Calculated properties

At the r²SCAN + Boltzmann transport with a constant mean free path level, LaRhZn in Pnma, No. 62 (r2SCAN structure, axes b < a < c) (remark: not checked against measurements) shows a transverse orbital magnetoresistance Δρ/ρ at Bλ = 100 T nm (averaged over three axes) of 3.1 %, a transverse orbital magnetoresistance Δρ/ρ at Bλ = 1000 T nm (averaged over three axes) of 60 %, an orbital Δρ/ρ (B ∥ I, three-axis average, Bℓ = 100 T nm) of 1.4 % and an orbital Δρ/ρ (B ∥ I, three-axis average, Bℓ = 1000 T nm) of 27 %.
According to HSE06 + Boltzmann transport with a constant mean free path, B2Ni7Y3 in P6_3/mmc, No. 194 (r2SCAN structure) (remark: not checked against measurements) has a transverse orbital magnetoresistance Δρ/ρ at Bλ = 100 T nm (averaged over three axes) of 2.9 %, a transverse orbital magnetoresistance Δρ/ρ at Bλ = 1000 T nm (averaged over three axes) of 51 %, an orbital Δρ/ρ (B ∥ I, three-axis average, Bℓ = 100 T nm) of 1.5 % and an orbital Δρ/ρ (B ∥ I, three-axis average, Bℓ = 1000 T nm) of 20 %.
According to PBEsol + Boltzmann transport with a constant mean free path, Ca2Pd2Ag in Immm (r2SCAN structure, axes a < b < c) (remark: not checked against measurements) has a transverse orbital magnetoresistance Δρ/ρ at Bλ = 100 T nm (averaged over three axes) of 0.83 %, a transverse orbital magnetoresistance Δρ/ρ at Bλ = 1000 T nm (averaged over three axes) of 33 %, an orbital Δρ/ρ (B ∥ I, three-axis average, Bℓ = 100 T nm) of 0.27 % and an orbital Δρ/ρ (B ∥ I, three-axis average, Bℓ = 1000 T nm) of 8.8 %.
According to HSE06 + Boltzmann transport with a constant mean free path, AlB2-type B2Lu in P6/mmm, No. 191 (r2SCAN structure) (remark: not checked against measurements) has a transverse orbital magnetoresistance Δρ/ρ at Bλ = 100 T nm (averaged over three axes) of 0.30 %, a transverse orbital magnetoresistance Δρ/ρ at Bλ = 1000 T nm (averaged over three axes) of 16 %, an orbital Δρ/ρ (B ∥ I, three-axis average, Bℓ = 100 T nm) of 0.090 % and an orbital Δρ/ρ (B ∥ I, three-axis average, Bℓ = 1000 T nm) of 6.1 %.
According to PBEsol + Boltzmann transport with a constant mean free path, C15 Al2Ca in Fd-3m, No. 227 (r2SCAN structure) (remark: not checked against measurements) has a transverse orbital magnetoresistance Δρ/ρ at Bλ = 100 T nm (averaged over three axes) of 1.6 %, a transverse orbital magnetoresistance Δρ/ρ at Bλ = 1000 T nm (averaged over three axes) of 46 %, an orbital Δρ/ρ (B ∥ I, three-axis average, Bℓ = 100 T nm) of 0.74 % and an orbital Δρ/ρ (B ∥ I, three-axis average, Bℓ = 1000 T nm) of 14 %.
According to LAK + Boltzmann transport with a constant mean free path, Y5Ge3 in P63/mcm (r2SCAN structure) (remark: not checked against measurements) has a transverse orbital magnetoresistance Δρ/ρ at Bλ = 100 T nm (averaged over three axes) of 2.0 %, a transverse orbital magnetoresistance Δρ/ρ at Bλ = 1000 T nm (averaged over three axes) of 41 %, an orbital Δρ/ρ (B ∥ I, three-axis average, Bℓ = 100 T nm) of 0.76 % and an orbital Δρ/ρ (B ∥ I, three-axis average, Bℓ = 1000 T nm) of 12 %.
According to LAK + Boltzmann transport with a constant mean free path, BaRh2Si2 in P2_1/c, No. 14 (r2SCAN structure, axes b < c < a) (remark: not checked against measurements) has a transverse orbital magnetoresistance Δρ/ρ at Bλ = 100 T nm (averaged over three axes) of 2.1 %, a transverse orbital magnetoresistance Δρ/ρ at Bλ = 1000 T nm (averaged over three axes) of 69 %, an orbital Δρ/ρ (B ∥ I, three-axis average, Bℓ = 100 T nm) of 1.0 % and an orbital Δρ/ρ (B ∥ I, three-axis average, Bℓ = 1000 T nm) of 21 %.
According to r²SCAN+SOC + Boltzmann transport with a constant mean free path, Al2LuNi in Cmcm, No. 63 (r2SCAN structure, axes a < c < b) (remark: not checked against measurements) has a transverse orbital magnetoresistance Δρ/ρ at Bλ = 100 T nm (averaged over three axes) of 1.3 %, a transverse orbital magnetoresistance Δρ/ρ at Bλ = 1000 T nm (averaged over three axes) of 33 %, an orbital Δρ/ρ (B ∥ I, three-axis average, Bℓ = 100 T nm) of 0.36 % and an orbital Δρ/ρ (B ∥ I, three-axis average, Bℓ = 1000 T nm) of 8.6 %.
According to LAK + Boltzmann transport with a constant mean free path, TaRh2 in Pnma (r2SCAN structure, axes b < a < c) (remark: not checked against measurements) has a transverse orbital magnetoresistance Δρ/ρ at Bλ = 100 T nm (averaged over three axes) of 2.6 %, a transverse orbital magnetoresistance Δρ/ρ at Bλ = 1000 T nm (averaged over three axes) of 84 %, an orbital Δρ/ρ (B ∥ I, three-axis average, Bℓ = 100 T nm) of 0.97 % and an orbital Δρ/ρ (B ∥ I, three-axis average, Bℓ = 1000 T nm) of 20 %.
According to r²SCAN + Boltzmann transport with a constant mean free path, Hg in R-3m, No. 166 (r2SCAN structure) (remark: not checked against measurements; the lattice has imaginary phonons at 295 K in one or more functionals) has a transverse orbital magnetoresistance Δρ/ρ at Bλ = 100 T nm (averaged over three axes) of 0.42 %, a transverse orbital magnetoresistance Δρ/ρ at Bλ = 1000 T nm (averaged over three axes) of 21 %, an orbital Δρ/ρ (B ∥ I, three-axis average, Bℓ = 100 T nm) of 0.33 % and an orbital Δρ/ρ (B ∥ I, three-axis average, Bℓ = 1000 T nm) of 16 %.
According to r²SCAN+SOC + Boltzmann transport with a constant mean free path, YAu2Si2 in I4/mmm (r2SCAN structure) (remark: not checked against measurements) has a transverse orbital magnetoresistance Δρ/ρ at Bλ = 100 T nm (averaged over three axes) of 0.77 %, a transverse orbital magnetoresistance Δρ/ρ at Bλ = 1000 T nm (averaged over three axes) of 23 %, an orbital Δρ/ρ (B ∥ I, three-axis average, Bℓ = 100 T nm) of 0.61 % and an orbital Δρ/ρ (B ∥ I, three-axis average, Bℓ = 1000 T nm) of 19 %.
At the r²SCAN + Boltzmann transport with a constant mean free path level, BaMo3Se3 in P63/m (r2SCAN structure) (remark: not checked against measurements) shows a transverse orbital magnetoresistance Δρ/ρ at Bλ = 100 T nm (averaged over three axes) of 2.1 %, a transverse orbital magnetoresistance Δρ/ρ at Bλ = 1000 T nm (averaged over three axes) of 59 %, an orbital Δρ/ρ (B ∥ I, three-axis average, Bℓ = 100 T nm) of 0.93 % and an orbital Δρ/ρ (B ∥ I, three-axis average, Bℓ = 1000 T nm) of 22 %.